DFT results

| Formula | Symmetry | System | Method | Result |
|---|---|---|---|---|
| rhombohedral FeVMoO7 | R3 | - | PBE+U | computed Eg^dir 2.18 eV |
| orthorhombic W2SeSI2 | Imm2 | - | HSE | computed band gap 2.0 eV |
| hexagonal Cs3AgO | P6_3/mmc | - | HSE | computed Eg^dir 2.24 eV |
| orthorhombic CaTc2C2 | Fddd | - | r²SCAN | magnetization M 0.0 Bohr magnetons per atom |
| monoclinic Li7BeB3N6 | C2 | - | r2SCAN+rVV10 | V/N 9 Å3/atom |
| rhombohedral AlMo(BO3)2 | R-3 | - | r2SCAN+U | magnetization M 0.0 Bohr magnetons per atom |
| hexagonal Ta3Os3Be2Si | P-62m | - | r²SCAN | D_calc 15.89 g/cm³; formation energy with respect to competing phases 9 meV/atom; cohesive energy (E_coh) 7.30 eV atom⁻¹; DOS at EF 0.46 per eV per atom |
| Li6NBr3 | Fm-3m | - | HSE | formation energy per atom -1.1 eV atom⁻¹ |
| tetragonal CuCoMnF6 | P4_2nm | - | r2SCAN+U | D_calc 4.51 g/cm³ |
| monoclinic Rb3SbSe2F4 | C2 | - | r2SCAN+rVV10 | formation energy per atom -2.2 eV atom⁻¹ |
| orthorhombic ZrTaN3 | Pnma | - | DD-r2SCANH with spin-orbit coupling | energy by which the lowest direct gap exceeds the band gap with the DD-r2SCANH functional 0.00 eV |
| trigonal LiCo(CO3)2 | P-31c | spin polarisation off | r²SCAN | bulk modulus B 92 GPa |
| orthorhombic Mn3Fe2B2 | Amm2 | - | r²SCAN | V/N 10 Å3/atom |
| rhombohedral Cs2K3AgAs2 | R-3m | - | r²SCAN | r2SCAN high-frequency relative permittivity 5.88 |
| cubic Ac2NiCoO6 | Fm-3m | - | r²SCAN | formation energy per atom -2.5 eV atom⁻¹ |
| rhombohedral MgV3O6 | R3 | - | r2SCAN+rVV10 | formation energy per atom -2.8 eV atom⁻¹ |